Calculated properties

Task: estimate the GGA-PBE result for the intermetallic LuMgIn (202̄1) surface [P6̄2m, No. 189].
Answer: specific surface energy 1.02 J/m^2

Q: What does r²SCAN+rVV10 give for the intermetallic BaIrGa (001) surface [P4/nmm, No. 129]?
A: The specific surface energy is 0.26 J/m^2.

Q: What does r²SCAN+rVV10 give for the intermetallic NaThPb₄ (001) surface [P4/mmm, No. 123]?
A: The specific surface energy is 0.57 J/m^2.

Task: estimate the r²SCAN+rVV10 result for the (001) surface plane of PbS₂ (lead(IV) sulfide) [I4/mcm, No. 140].
Answer: specific surface energy 0.48 J/m^2